Crystal  Case  Functional  Remark  Result
clean (0001) surface of ruthenium  H2O adsorbed on a full inhibitor layer of butylphosphonic acid (bound by BuPO3H2 → PC4H10O3* + ½ H2; 5.7 per nm²), 1.57 nm² of surface per supercell  transition-state theory on r2SCAN+rVV10  this method missed its lab check on layers' densities and losses; includes a rearrangement of the surface  Arrhenius desorption activation energy of the intact molecule at 250 °C 0.54 eV; log10 A (s⁻¹), molecular desorption, 250 °C 17.7; log10[k_des,mol (s⁻¹)] at 150 °C 11.2; log10[k_des,mol (s⁻¹)] at 250 °C 12.5
amorphous HfO2 with 6.7 OH/nm²  tetrakis(dimethylamido)hafnium adsorbed on a full inhibitor layer of acetylacetone (enol) (bound by Hacac + OH* → C5H7O2* + H2O; 3.3 per nm²), less one molecule per cell,, 1.19 nm² of surface per supercell  transition-state theory on ωB97M-V//r2SCAN+rVV10  not checked against measurements; one patch of a glass that a learned potential made; with estimated vibrations  Arrhenius desorption activation energy of the intact molecule at 250 °C 0.75 eV; log10[k_des,mol (s⁻¹)] at 150 °C 10.2; log10[k_des,mol (s⁻¹)] at 250 °C 11.9; log10[k_des,mol (s⁻¹)] at 350 °C 13.1